Computed values

Compound	Symmetry	System	Functional	Remark	Result
fluorite CaF2	-	lanthanum-on-calcium substitution (La_Ca), net spin moment: 0 μB for charge -1, 1 μB for charge -2	hybrid DFT (HSE06)	a lower electronic state was found; such values missed their lab check	relaxation energy (charge -1, from the geometry of charge -2) 1.15 eV; Huang Rhys factor (charge -1, from the geometry of charge -2) 25; effective phonon energy (charge -1, along the -1/-2 configuration coordinate) 38 meV; relaxation energy (charge -2, from the geometry of charge -1) 1.11 eV; Huang Rhys factor (charge -2, from the geometry of charge -1) 24; effective phonon energy (charge -2, along the -1/-2 configuration coordinate) 38 meV
amorphous mixed oxide of indium, gallium and zinc in the atomic proportions 2:3:1	-	O atom (bonded to 1 In, 1 Ga and 1 Zn; 3.84 Å from the defect) at interstitial H (charge -1; as H on metal; nearest metals Ga at 1.7 Å, In at 2.2 Å, Ga at 2.8 Å, Zn at 2.9 Å and In at 3.0 Å)	DFT (r2SCAN)	not checked against measurements; a learned potential made the glass; usually not the lowest form at this charge; includes a lasting rearrangement of the glass; without the cell's charged background, about 0.2 eV higher per unit of positive charge; with the core hole its sign may differ	initial-state O 1s binding-energy shift (relative to its element's mean in the defect-free film) -0.82 eV; initial-state O 1s binding-energy shift (relative to the same atom without the defect) 0.17 eV
amorphous In-Ga oxide (In:Ga = 1:5)	-	O atom (bonded to 2 In and 1 Ga; 2.59 Å from the defect) at an O vacancy (charge +2; the missing O was bonded to 1 In and 2 Ga; nearest metals Ga at 2.1 Å, Ga at 2.3 Å, In at 2.4 Å, Ga at 3.1 Å and Ga at 3.2 Å)	DFT (r2SCAN)	not checked against measurements; a learned potential made the glass; includes a lasting rearrangement of the glass; without the cell's charged background, about 0.2 eV higher per unit of positive charge; with the core hole its sign may differ	initial-state O 1s binding-energy shift (relative to its element's mean in the defect-free film) 0.08 eV; initial-state O 1s binding-energy shift (relative to the same atom without the defect) 0.37 eV
CuAl2	I4/mcm	unsupported 1.12-nm-thick nanosheet with (101) faces, made, 18 atomic layers thick, terminated on each side by Al 0.34 Å above the next Cu plane before relaxation, ordered top-side H adsorption at 4.3×10¹⁴ atoms/cm²	DFT (r2SCAN)	-	height of H above the film's highest atom 1.10 Å; shortest distance from adsorbed H to Cu 1.69 Å; shortest distance from adsorbed H to Al 1.72 Å
amorphous In-Ga-Zn oxide (In:Ga:Zn = 1:3:6)	-	Zn atom (bonded to 4 O; 2.94 Å from the defect) at an O vacancy with one H 2.9 Å away (charge -1; as H on metal; the missing O was bonded to 1 Ga and 3 Zn; the metals nearest to the vacant site are Zn at 1.7 Å, Ga at 1.7 Å, Zn at 1.7 Å, Zn at 2.6 Å and Zn at 2.9 Å)	DFT (r2SCAN)	such values missed their lab check; a learned potential made the glass; metals trap two of the electrons, and in HSE06 such forms are almost never as stable as charge +1	quadrupole coupling C_Q of ⁶⁷Zn 25.7 MHz; field-gradient asymmetry η 0.39
HfZrO4	Pc	yttrium-on-zirconium substitution (Y_Zr), polar orthorhombic phase, Hf and Zr in alternate (001) planes, charge +1, spin 1, about C1 symmetry, nucleus: Zr with 7 O at 2.08 to 2.19 Å, 2.13 Å from the atom with the most spin	PBEsol on HSE06 geometries	a lower, rearranged state exists; the isotropic part is numerically unsure by about 3 MHz; the isotropic part lacks core polarization	isotropic ⁹¹Zr hyperfine coupling a 5.61 MHz
bare hexagonal La2O3(0001)	-	ordered monolayer of the carboxylic acid C7H6O2 (R-COOH → RCOO* + H*, R = phenyl, H* on a surface anion), molecular coverage 2.99 nm⁻², 2 per periodic cell	rev-vdW-DF2	includes a rearrangement of the surface	mean number of bonds to the surface 4 per molecule; mean bond length from the molecule's O to the surface's La 2.79 Å
aqueous-phase scission of the aluminum–nitrogen bond in AlF2(H2O)-NHAl(OH)2(H2O) (a molecular model for AlN) by the HF2⁻ ion	-	pathway with the entering group first bound to the metal, at 1 M etchant with 3 more explicit waters	ωB97M-V/C-PCM//B3LYP-D4	this method missed its lab check; includes the metal's uptake of water; the metal may hold too few waters; forms with a further bridge, which can be much lower, were left out	Gibbs energy of the reactant complex relative to the separated reactants (25 °C) -20.9 kJ/mol; Gibbs energy of the first transition state relative to the separated reactants (Al-F forms, 25 °C) -4.8 kJ/mol; Gibbs energy of the first intermediate relative to the separated reactants (with the bond whole and a new group other than water on the metal, 25 °C) -42.9 kJ/mol; Gibbs energy of the second transition state relative to the separated reactants (Al-F forms, 25 °C) -24.5 kJ/mol; Gibbs energy of the second intermediate relative to the separated reactants (with the bond whole and a new group other than water on the metal, 25 °C) -68.1 kJ/mol; Gibbs energy of the third transition state relative to the separated reactants (Al-N breaks, 25 °C) -24.5 kJ/mol
rutile GeO2	P42/mnm	Os on Ge's site, in its lowest form at each charge	hybrid DFT (HSE06)	the spin is unsure; the supercell may bias an open shell's anisotropy; not checked against measurements	lowest principal value of the elastic dipole (positive if it expands the crystal) (charge +1, Fermi level at the valence band top) 5.4 eV; middle principal value of the elastic dipole (positive if it expands the crystal) (charge +1, Fermi level at the valence band top) 9.0 eV; highest principal value of the elastic dipole (positive if it expands the crystal) (charge +1, Fermi level at the valence band top) 12.0 eV
TS2 for aqueous Si–O hydrolysis of Si(OH)2F-OSi(OH)3 (SiO2 cluster model) by H2O	-	1 further explicit water, in pure water, associative path; at this point: 2 H transfers	B3LYP-D4/C-PCM	-	Si-O distance (bond to the leaving group) 1.765 Å; magnitude of the imaginary frequency 158 cm-1
bare Si(100), with buckled dimers (p(2×2))	-	one impact of a neutral 75 eV Ar atom, incident along the normal, aimed at a point 0.1 Å from the middle of the widest gap between the top atoms, on a line that passes 2.00 Å from Si 1.4 Å below the top and 0.10 Å from Si 2.7 Å below the top, slab at 0 K, depths below the host's highest atom, negative above it	r2SCAN molecular dynamics	the slab is thin for this impact; one trajectory, not a mean	depth of the projectile (at 0.7 fs) -2.17 Å; depth of the projectile (at 4.1 fs) -1.52 Å; depth of the projectile (at 7.5 fs) -0.87 Å; depth of the projectile (at 10.9 fs) -0.22 Å; depth of the projectile (at 14.4 fs) 0.43 Å; depth of the projectile (at 18 fs) 1.07 Å
dissociation of adsorbed CH3OH to adsorbed CH3 and OH on the Ru(0001) surface with CH2CHCHCH2 preadsorbed at a coverage of 2.0 nm⁻²	-	1.02 nm² surface supercell	rev-vdW-DF2	not checked against measurements	reaction energy (each species adsorbed separately) -0.84 eV
otherwise saturated H/Si(001)-(2×1) surface	-	reaction Ga(CH3)2* + H* → GaCH3* + CH4(g) (elimination from an adsorbed fragment; the group's CH3 leaves with the other site's H) at neighbouring atoms of two dimers in one row (Ge-Ga(CH3)2 and Ge-H), 2.36 nm² surface cell	r2SCAN+rVV10	-	zero-point correction to the activation barrier -0.04 eV; zero-point correction to the reaction energy (to the separated products) 0.06 eV
initially bare Ta(110), after adsorbing 3.3 Cl per nm²	-	reaction HCl(g) → Cl(surface) + 1/2 H2(g), 0.92 nm² cell	RPBE//r2SCAN+rVV10	r2SCAN+rVV10 missed its lab check	mean reaction energy (from zero up to this coverage) -2.06 eV
indium zinc oxide (amorphous, 2 In per 1 Zn)	-	Zn atom (bonded to 4 O; 2.73 Å from the defect) at interstitial H (charge -1; as H on metal; nearest metals Zn at 1.6 Å, Zn at 2.2 Å, Zn at 2.7 Å, In at 2.8 Å and Zn at 3.0 Å)	DFT (r2SCAN)	not checked against measurements; a learned potential made the glass; usually not the lowest form at this charge; includes a lasting rearrangement of the glass; without the cell's charged background, about 0.2 eV higher per unit of positive charge; with the core hole its sign may differ	initial-state Zn 1s binding-energy shift (relative to its element's mean in the defect-free film) -0.05 eV; initial-state Zn 1s binding-energy shift (relative to the same atom without the defect) 0.03 eV
Ga-doped antipolar orthorhombic Pbca ZrO2 with 6.25% Ga on the cation sites and 1.56% charge-compensating O vacancies on the O sites	-	coherent with the (111) plane of the polar phase at -1% biaxial strain, in its own most stable orientation, one SQS supercell (Zr30Ga2O63)	DFT (r2SCAN)	not checked against measurements	shortest edge of the pseudocubic cell 5.019 Å; middle edge of the pseudocubic cell 5.077 Å; longest edge of the pseudocubic cell 5.236 Å
AlCl3 adsorbed on Al-terminated RuAl(100) precovered with 2.5 Me-amd per nm²	-	1.61 nm² cell, Me-amd: N,N'-dimethylacetamidinate	rev-vdW-DF2	this method missed its lab check on clean surfaces; the layer rearranges into a higher form than its reference, and a lower one may exist	adsorption energy (negative if bound) -2.39 eV
SiH2I2 adsorbed on Si-terminated C54-TiSi2(111) precovered with 15.4 F per nm²	-	1.36 nm² cell	r2SCAN+rVV10//rev-vdW-DF2	the same calculation in rev-vdW-DF2 missed its lab check on clean surfaces; the surface itself rearranges; the layer rearranges into a lower form than its reference; a pose with a barely broken bond is lower; an adsorbed state may be short-lived; it may split as it lands; the layer has a lower arrangement that the search missed; may include a further rebuilding of the surface; it binds differently on the clean surface	change in adsorption energy from the clean surface (positive if weaker) 0.04 eV
Zr_Pd in a-Pd80Si20	-	average over sites	RPBE on r2SCAN geometries	the same calculation in r2SCAN missed its lab check; a learned potential made the glass; some hops end in hardly any well; some hops differ from the host atom's; sites were chosen for an easy hop of the host's atom	activation energy of the vacancy hop relative to Pd's own (barrier difference less binding) -0.02 eV
CdTe	F-43m	Na_Cd at the perfect screw dislocation, Burgers vector 1/2⟨110⟩, line along ⟨110⟩, core structure: shuffle set, in the middle of a six-membered ring, one defect per 18.5 Å of line	HSE06 on r2SCAN geometries	the same calculation in r2SCAN missed its lab check in Si	binding energy to the dislocation (positive if they attract, Fermi level 0.12 eV above the valence band) 1.49 eV; binding energy to the dislocation (positive if they attract, Fermi level 1.41 eV above the valence band) 0.60 eV
reaction Co(iPr-dad)2* → Co(iPr-dad)* + iPr-dad* on Co/Si-terminated CoSi(100) precovered with 15.4 Si per nm²	-	1.56 nm² cell, iPr-dad: 1,4-diisopropyl-1,4-diazabutadiene	optB88-vdW//rev-vdW-DF2	the same calculation in rev-vdW-DF2 missed its lab check on clean surfaces' barriers; the surface itself rearranges; the layer rearranges into a higher form than its reference, and a lower one may exist; an adsorbed state may be short-lived; the barrier may be far too high, as the path may not begin at the reactant's lowest pose; the layer is metastable; only an estimate, as no saddle converged	reverse activation barrier from the separately adsorbed products 3.02 eV
As vacancy near the As-terminated In0.5Ga0.5As(001)/Al2O3 interface	-	depth 1.1 Å in the In0.5Ga0.5As, upper As-terminated (001) face against Al2O3, interface 1	TASK	one site in one model; one charge is only metastable; the same calculation in HSE06 missed its lab check	transition level above valence band of In0.5Ga0.5As (+3/+1) -0.18 eV; transition level above valence band of In0.5Ga0.5As (+2/+1) -0.61 eV; transition level above valence band of In0.5Ga0.5As (+1/0) 0.91 eV; transition level above valence band of In0.5Ga0.5As (0/-1) 1.11 eV
phosphorus-doped β-Ga2O3 (C2/m) at a doping level of 6.3×10²⁰ cm⁻³ (1.67% of the gallium sites)	-	neutral dopants periodically arranged on Cs sites with 4-fold oxygen coordination, undoped lattice constants from r2SCAN, SOC omitted	DFT (r2SCAN)	not checked against measurements	Fermi level above the conduction band edge (undoped host with as many electrons in rigid bands) 1.212 eV; density of states at the Fermi level (undoped host with as many electrons in rigid bands) 2e+21 per eV per cm³
Pt	Fm-3m	bromine interstitial (Br_i), energetically preferred site, Br with 4 neighboring Pt, referenced to Br2 gas	r2SCAN+rVV10 on rescaled r2SCAN geometries	not checked against measurements; run without spin, though r2SCAN would give the crystal moments; the small cell strains the interstitial, raising its energy	solution energy (without zero-point energy) 6.76 eV; solution energy (with zero-point energy from r2SCAN) 6.81 eV
amorphous mixed oxide of indium, gallium and zinc in the atomic proportions 2:1:3	-	O atom (bonded to 1 In, 1 Ga and 1 Zn; 3.05 Å from the defect) at an O vacancy holding one H (charge +1; as H on metal; the missing O was bonded to 2 In, 1 Ga and 1 Zn; nearest metals Ga at 1.7 Å, In at 2.2 Å, In at 2.5 Å, Zn at 2.5 Å and Ga at 3.2 Å)	HSE06 on r2SCAN geometries	such values missed their lab check; a learned potential made the glass	quadrupole coupling C_Q of ¹⁷O 4.50 MHz
InAl3As4	P-43m	chromium-on-indium substitution (Cr_In), alloy with an ordered atomic arrangement	DFT (r2SCAN)	-	unpaired electrons (charge +1) 2; unpaired electrons (charge 0) 3; unpaired electrons (charge -1) 4; unpaired electrons (charge -2) 5; local moment on the Cr atom (charge +1, in its PAW sphere) 2.62 μB; local moment on the Cr atom (charge 0, in its PAW sphere) 2.95 μB
m-HfO2	-	hydrogen interstitial complexed with an indium-on-hafnium substitution (H_i–In_Hf), most stable configuration of each charge state	DD-r2SCAN	not checked against measurements	relaxation volume (charge 0) 3.7 Å³; slope of the formation energy with tensile biaxial strain in the (001) plane (charge 0) -80 meV/%; slope of the formation energy with tensile strain under uniaxial stress along [100] (charge 0) -33 meV/%
α-cristobalite SiO2(101) surface with 4.9 single silanol groups per nm²	-	band of the symmetric Mo-Cl stretch of Cl bonded to Mo (one mode per cell) at the reacting site after the step O-H* + MoCl5 → O-MoCl4* + HCl, 1.6 nm² supercell	DFT-PBEsol	the product may have lower forms	mean length of the stretching bonds 2.244 Å
F⁻-induced Si–C bond scission in Si(OH)3–CH3 (low-k SiCOH cluster model) in aqueous solution	-	1 further explicit water, etchant at 1 mol/L, associative path	r2SCAN-D4/SMD//B3LYP-D4	this method missed its lab check; with so few waters the separated reactants lie too high, so the etchant seems too reactive	Gibbs energy of the reactant complex relative to the separated reactants (25 °C) -18.6 kJ/mol; Gibbs energy of the first transition state relative to the separated reactants (Si-F forms, 25 °C) 13.2 kJ/mol; Gibbs energy of the intermediate relative to the separated reactants (adduct, 25 °C) 7.3 kJ/mol; Gibbs energy of the second transition state relative to the separated reactants (Si-C breaks and 2 H transfers, 25 °C) 111.6 kJ/mol; Gibbs energy of the product complex relative to the separated reactants (25 °C) -99.0 kJ/mol
bare Ni(111)	-	band of the Ni-O stretch of O bonded to Mo and Ni (2 modes per cell) at the reacting site after the step MoO2Cl2 → MoO2Cl* + Cl*, 0.8 nm² cell	r2SCAN+rVV10	the product may have lower forms	mean length of the stretching bonds 1.973 Å; Cartesian force constant between the bond's two atoms (along the bond) 3.9 eV/Å²
C-type Y2O3	-	silicon-on-yttrium substitution complexed with a fluorine-on-oxygen substitution (Si_Y–F_O), charge 0, on the Y site with 6 O at 2.25 to 2.33 Å, atom: F with 3 Y at 2.25 to 2.38 Å and 2 O at 2.82 to 2.83 Å, part of the defect	HSE06 ΔSCF on r2SCAN geometries	such values missed their lab check, which had only other elements	core-level F 1s binding-energy shift (relative to F on O's site at charge +1) -1.01 eV
4H-SiC	-	mercury-on-silicon substitution (Hg_Si), 4H, q = 0, S = 1, Si(h) site, approx. Cs symmetry	DD-PBE0 on HSE06 geometries	such values missed their lab check; not corrected for spin contamination	zero-field splitting D (spin-spin part only) 1745 MHz; size of the zero-field splitting E (spin-spin part only) 0.00 MHz